We ran DFT-r2SCAN on Pd14AgSe (space group Amm2) and found that its ρ × λ (worst axis) is 19.0 ×10⁻¹⁶ Ω m² and its spin polarization of the current is -18 %. When tetragonal K2TeAt4 (space group I4/mmm) is calculated with r2SCAN+rVV10, the average Bader volume of K is 23.5 Å³, the average Bader volume of Te is 43.2 Å³ and the average Bader volume of At is 56.6 Å³.